First-principles data

According to r2SCAN, AsPdSr (No. 109) has an atomic volume of 23 Å³/atom. According to r2SCAN, CaSi2Zn2 (No. 129) has an atomic volume of 18 Å³/atom. At the r2SCAN level, Li4RuSbO6 (C2) shows an atomic volume of 9 Å³/atom. At the r²SCAN+rVV10 level, Pb3HgO3 (R-3) shows an atomic volume of 24 Å³/atom. At the r²SCAN+U+rVV10 level, Co(H2SeO3)2Cl2·2H2O (No. 14) shows an atomic volume of 11 Å³/atom. At the r2SCAN level, PdTi5Zn4 (No. 47) shows an atomic volume of 15 Å³/atom. At the r2SCAN level, ScTiNi4Ga2 (P-6m2) shows an atomic volume of 14 Å³/atom. According to r2SCAN, MgPdSi (P21/c) has an atomic volume of 16 Å³/atom.